Calculated properties

formula	space group	system	functional	transition level above valence band (0/-1) [eV]	transition level below conduction band (0/-1) [eV]
Ag3PSe4	Pmn21	Ag vacancy, site 4b at 0.2 0.28 0.38	r2SCAN with HSE06 band edges	0.11	1.29